Calculated properties

As3AlB2N6 [Amm2] / PET-OMAD-S (machine-learned potential) (remark: doubtful: it includes the strain energy of another functional's geometry) / formation enthalpy 0.11 eV/atom
WSnSe4 [P-6m2] / DFT (LDA) (remark: doubtful: it includes the strain energy of another functional's geometry) / formation enthalpy -0.22 eV/atom
CrMnPGe [Cm] / MACE-MPA-0 (machine-learned potential) (remark: doubtful: it relaxed to a cell whose proportions differ from the given one's by over 8%) / formation enthalpy -0.26 eV/atom
Sc3InN4 [Cmmm] / PW91 (remark: doubtful: it includes the strain energy of another functional's geometry) / formation enthalpy -1.36 eV/atom
Ba4SbNbS8 [C2/m] / PET-OMat-S (machine-learned potential) / formation enthalpy -1.43 eV/atom
IrNiRuSi6 [Imm2] / PET-OMat-S (machine-learned potential) / formation enthalpy -0.40 eV/atom
BiSbS3 [Cm] / PET-MAD-S 1.6+D3(BJ) (machine-learned potential) / formation enthalpy -0.41 eV/atom
cubic perovskite SrHfO3 / DFT-r2SCAN (remark: doubtful: it includes the strain energy of another functional's geometry) / formation enthalpy -3.72 eV/atom; vs measured: SrHfO3 (monoclinic): formation enthalpy -1827 kJ/mol